HSE06+D3(BJ) predicts that an atomically thin sheet of NbSe5 (Cmcm) (number of layers: 2) (remark: doubtful) has an electron work function of 4.3 eV.
HISS+SOC predicts that TaWMo(110) (I4mm) (film 13.5 angstroms in thickness) has an electron work function of 4.8 eV.
optPBE-vdW predicts that Bi substituting for S in a sheet of TaS2 (1 in 24) (remark: doubtful) has an electron work function of 5.2 eV.
PBEsol predicts that the (100) surface of BaAg2Al2 (I4/mmm) (4.4 Å film) has an electron work function of 3.0 eV.
r2SCAN+D3(BJ)-ATM predicts that the (11-20) surface of Zr3VIn2C2 (P3m1) (6.5 Å film) has an electron work function of 3.3 eV.
HSE06 predicts that TaCuZn2(110) (P4/mmm) (film 3.9 angstroms in thickness) (remark: doubtful) has an electron work function of 4.1 eV.
PBEsol predicts that a (001) film of Au2Cu3 (about 15 Å thick, with Ag for the outermost Au) has an electron work function of 4.4 eV.
PBEsol predicts that Co3Pt2Ni4(110) (C2/m) (film 9.7 angstroms in thickness) has an electron work function of 4.9 eV.
GAM predicts that the (11-20) surface of TiTaZnC (R3m) (6.1 Å film) has an electron work function of 3.2 eV.
PBEsol predicts that RuIr3Co(001) (C2/m) (film 10.1 angstroms in thickness) has an electron work function of 5.3 eV.
r2SCAN gives a (001) film of Ca3Mg2In2 (about 10 Å thick (on the ordered crystal's own axes), with Sr for the outermost Ca) an electron work function of 2.3 eV.
r2SCAN predicts that a thin (001)-oriented layer of VMo (~12 Å thick ({100} of the parent cubic lattice), outermost Mo replaced by Cr) (remark: doubtful) has an electron work function of 3.7 eV.
r2SCAN gives FeZn(110) (P4/mmm) (film 8.9 angstroms in thickness) an electron work function of 4.4 eV.
HSE06 gives the (100) surface of Zr2MoGe2 (P4/mbm) (13.6 Å film) an electron work function of 3.9 eV.
HSE06 gives Fe2Co(10-10) (P-3m1) (film 13.7 angstroms in thickness) an electron work function of 4.2 eV.
PBEsol gives GaO(001) (P41212) (film 6.7 angstroms in thickness) an electron work function of 5.6 eV.
PBEsol gives VNiSi(100) (Pnma) (film 14.8 angstroms in thickness) an electron work function of 4.9 eV.
LDA gives an atomically thin sheet of NbCo2Te3 (P21/m) (number of layers: 2) an electron work function of 4.6 eV.
AM05 predicts that TaRh2Ni(100) (I4/mmm) (film 7.7 angstroms in thickness) has an electron work function of 4.3 eV.
LDA gives a thin (001)-oriented layer of Al (film thickness ~12 Å) an electron work function of 4.4 eV.
PBEsol predicts that an atomically thin sheet of Hf2TaS3Se3 (remark: doubtful) has an electron work function of 5.0 eV.
MGGAC predicts that TiTaMoRh(110) (F-43m) (film 11.1 angstroms in thickness) has an electron work function of 4.7 eV.
HISS gives the (101) surface of Mg5Y (P4/mmm) (10.0 Å film) an electron work function of 3.6 eV.
PBEsol predicts that ThIrBi(110) (F-43m) (film 12.0 angstroms in thickness) has an electron work function of 3.6 eV.